First-principles data

clean (100)-oriented MgO surface, surface Mg atom (bonded to 4 O, and to F and C of the adsorbate; 0.1 Å above the adsorbate-free surface's top heavy atom) beside reacted CF2 (split into CO (with O from the slab, on Mg) and 2 × F (on Mg)), adsorbate coverage of 0.71 per nm² by r2SCAN+rVV10 (remark: other products may be lower) -> shortest Mg–O bond length 2.03 angstrom, longest Mg–O bond length 2.16 angstrom, Mg–F(ads) bond length 2.22 angstrom, Mg–C(ads) bond length 2.35 angstrom